Simulation summary

Task: estimate the HISS result for the O interstitial at SiO2/4H-SiC interfaces on the two polar faces (2.2 Å into the 4H-SiC from interface 2, the C face, (000-1), of 4H-SiC against SiO2, bonded to 3 Si at charge +2, bonded to 1 C + 2 Si at charge -2) (remark: one site in one model; a metastable level in HSE06; involves a charge that breaks a bond of the interface's own; the same calculation in HSE06 missed its lab check).
Answer: thermodynamic transition level ε(0/-1) relative to the 4H-SiC valence band maximum 3.29 eV and thermodynamic transition level ε(-1/-2) relative to the 4H-SiC valence band maximum 3.44 eV